First-principles data

According to LAK on r2SCAN geometries, a Zn atom (bonded to 4 O at 1.94 to 2.05 Å) in amorphous Ga-Zn oxide (Ga:Zn = 1:2) (defect-free, quenched sample 7) (remark: such values missed their lab check; a learned potential made the glass) has a ⁶⁷Zn C_Q of -16.7 MHz.
According to DFT-r2SCAN, a Zn atom (bonded to 4 O; 3.73 Å from the defect) at an O vacancy (charge 0; the missing O was bonded to 1 In and 3 Zn; nearest metals In at 2.1 Å, Zn at 2.2 Å, Zn at 2.5 Å, Zn at 2.7 Å and Zn at 3.1 Å) in amorphous In-Zn oxide (In:Zn = 1:5) (remark: such values missed their lab check; a learned potential made the glass; it may ionize in a larger cell) has a ⁶⁷Zn C_Q of 26.4 MHz and a quadrupolar asymmetry parameter ηQ of 0.41.
According to DFT-r2SCAN, a Zn atom (with a share of the trapped electrons; neighbours O at 1.96, 2.02 and 2.03 Å; nearest metal Zn at 2.40 Å; 1.83 Å from the defect) at an O vacancy holding one H (charge -1; as H on metal; the missing O was bonded to 4 Zn; nearest metals Zn at 1.6 Å, Zn at 1.8 Å, Zn at 1.8 Å, Zn at 2.3 Å and Zn at 3.1 Å) in amorphous In-Ga-Zn-O (In:Ga:Zn = 1:3:6) (remark: such values missed their lab check; a learned potential made the glass; metals trap two of the electrons, and in HSE06 such forms are almost never as stable as charge +1) has a ⁶⁷Zn C_Q of 21.2 MHz and a quadrupolar asymmetry parameter ηQ of 0.47.
According to HSE06 on r2SCAN geometries, a Zn atom (bonded to 4 O; 3.59 Å from the defect) at an O vacancy holding two H (charge +2; as one H on metal and a hydroxyl; the missing O was bonded to 2 In and 1 Zn; nearest metals Zn at 1.9 Å, In at 2.0 Å, In at 2.0 Å, In at 3.2 Å and Zn at 3.9 Å) in a-In-Zn-O (cation ratio In:Zn = 1:2) (remark: such values missed their lab check; a learned potential made the glass) has a ⁶⁷Zn C_Q of 37.2 MHz.
At the LAK on r2SCAN geometries level, a Zn atom (bonded to 4 O; 3.70 Å from the defect) at interstitial H (charge +1; as a hydroxyl; nearest metals Zn at 2.4 Å, Ga at 2.4 Å, Ga at 2.6 Å, Zn at 2.6 Å and Ga at 2.8 Å) in a-Ga-Zn-O (cation ratio Ga:Zn = 2:1) (remark: such values missed their lab check; a learned potential made the glass; includes a lasting rearrangement of the glass; the sign means little, as η is near 1) shows a ⁶⁷Zn C_Q of 22.7 MHz.